{"compound": "TcZr₃Hf₃Sb₂", "space_group": "P6̄2m", "system": "pair: Hf Zr", "method": "PET-MAD, in a cluster expansion on structures that the potential relaxed and DFT didn't", "remark": "or higher", "temperature of full disorder by a learned potential's cluster expansion [K]": 4000}
{"compound": "Be₂Ni₃Y", "space_group": "P6/mmm", "system": "pair: Be Ni", "method": "PET-OMATPES, in a cluster expansion on structures that the potential relaxed and DFT didn't", "remark": "or higher", "temperature of full disorder by a learned potential's cluster expansion [K]": 4000}
{"compound": "Cu₂CaSi₂", "space_group": "I4/mmm", "system": "pair: Cu Si", "method": "PET-MAD, in a cluster expansion on structures that the potential relaxed and DFT didn't", "remark": "or higher", "temperature of full disorder by a learned potential's cluster expansion [K]": 4000}
{"compound": "Al₃Au₂IrHf₃", "space_group": "P6̄2m", "system": "pair: Au Ir", "method": "PET-MAD, in a cluster expansion on structures that the potential relaxed and DFT didn't", "remark": "or higher", "temperature of full disorder by a learned potential's cluster expansion [K]": 4000}